Calculated properties

crystal; symmetry; theory; remark; energy of mixing from AgTaO3 and LiTaO3 in the R-3c structure [meV/atom]
AgLiO6Ta2; R32; PBEsol; doubtful: the cell and its end members may not have kept one structure; 17.76